First-principles data

| formula | symmetry | system | theory | remark | result |
|---|---|---|---|---|---|
| VRuCoGa intermetallic | P4mm, #99 | - | r²SCAN | - | electronic density of states near the Fermi level (within about 0.2 eV) 0.569 states/eV per atom; average Fermi velocity 1.960 10⁵ m/s; spin polarization near EF 83.38 %; modulus of rigidity (Hill average) 102.2 GPa; Young's modulus (Voigt–Reuss–Hill average) 264.3 GPa; C11 346.3 GPa |
| FeCo2Pt3 intermetallic | Cm, #8 | - | optB88-vdW | doubtful: it includes the strain energy of another functional's geometry | formation energy from the elements -0.01 eV atom⁻¹ |
| NbSn2S3Te2Se | Cm | - | r2SCAN+rVV10+SOC | doubtful: it includes the strain energy of another functional's geometry | formation energy from the elements -0.39 eV atom⁻¹ |
| Au3AgIn3Sb2 (gold silver indium antimonide) | I-4m2, #119 | biaxially strained by -3% in the (110) plane | HSE06 | doubtful | strain energy Es 9.354 meV/atom |
| ordered SrMg0.25Zn0.75 | I41/amd, #141 | - | PET-OMAD-S (machine-learned potential) | - | modulus of rigidity (Hill average) 18.36 GPa; Young's modulus (Voigt–Reuss–Hill average) 44.64 GPa; maximum zone-centre vibrational frequency of the computational cell 182.2 cm⁻¹; relative energy vs. P4/mmm ordering -2.157 meV/atom; Poisson's ratio from the Hill-averaged bulk and shear moduli 0.215; longitudinal wave velocity of the polycrystalline aggregate 3.549 km s⁻¹ |
| V4N3 (vanadium nitride) | I4/mmm, #139 | - | r²SCAN | - | electronic density of states near the Fermi level (within about 0.2 eV) 0.577 states/eV per atom |
| RhPt5 intermetallic | P4/mmm, #123 | biaxially strained by +3% in the (001) plane | r²SCAN | - | cell volume per atom 15.3 Å^3/atom |
| NbRu2In intermetallic | Fm-3m, #225 | - | PBEsol | - | bulk modulus B 235 GPa |
| ordered Ba0.25Sr0.25Ca0.5Se2 | P422, #89 | - | PBEsol+D3(BJ) | doubtful: it includes the strain energy of another functional's geometry | formation energy from the elements -1.36 eV atom⁻¹ |
| PbSnSTe | P4/mmm | - | PET-MAD-S 1.6 (machine-learned potential) | - | bulk modulus B 46 GPa |
| Sr2Cu3O5 | Cmmm | -1.6% uniaxial strain along [100] | PBEsol+DMFT | - | calculated band gap Eg 0.00 eV |
| fergusonite lutetium tantalate | C2/c, #15 | biaxially strained by +2% in the (100) plane | HSE06 | - | calculated band gap Eg 5.70 eV |
| Hf3FeIr2 intermetallic | P4/mmm, #123 | biaxially strained by -2.4% in the (001) plane | SOGGA | doubtful | magnetic moment 0.13 μB/atom |
| LaMgPS | R-3m | - | HSE06 | - | calculated Eg^dir 2.659 eV |
| SrPbO2 (strontium lead oxide) | P-3m1, #164 | - | DSH | - | calculated Eg^dir 2.114 eV |
| Sr2FeTaO6 (strontium iron tantalum oxide) | P4/mmm, #123 | ε_biax = +3% in the (001) plane, all other strains zero | LAK | - | magnetic moment 0.50 μB/atom |